First-principles data

Q: What does GGA-PBEsol give for Hf₄Ni₃P₈ (space group No. 115)?
A: The density of electronic states g(E) within roughly 0.4 eV on either side of the Fermi level is 0.375 states/eV per atom.

Task: estimate the DFT-LDA result for H₂O (space group No. 102).
Answer: me* 0.42 m0

Q: What does GGA-PBEsol give for a free-standing 2D crystal of GeBiSbTe₄ (biaxially strained in plane by +1%) (remark: doubtful)?
A: The electron affinity χ is 4.44 eV.

Q: What does vdW-DF-C09 give for CuO (space group No. 186)?
A: The frequency of the lowest Γ-point optical mode (negative values denote imaginary frequencies) is 66.30 cm-1.

In the lab, NaSbO3 (R-3) shows a density of 4.8 g/cm³ (powder, commercial grade, about 95% pure).
Task: estimate the r2SCAN meta-GGA result for NaSbO₃ (space group No. 63).
Answer: mass density 5.614 g/cm3, mean nearest-neighbour distance 2.053 Å, cell length a 7.632 Å, b lattice parameter 7.718 Å, c 7.744 Å and shortest interatomic distance involving Na 2.281 Å

Task: estimate the optB88-vdW result for LiCuO₂ (space group No. 12) (pressure: 2.5 GPa) (remark: without LO-TO splitting).
Answer: maximum zone-center phonon frequency (no LO-TO splitting) 617 cm-1

Task: estimate the r²SCAN+D3(BJ) result for AuZn₂Ge₂ (space group No. 37).
Answer: density of electronic states g(E) within roughly 0.2 eV on either side of the Fermi level 0.337 states/eV per atom

Task: estimate the MACE-MPA-0 (machine-learned potential) result for YSiGeNbS₈ (space group No. 119).
Answer: bulk modulus 63 GPa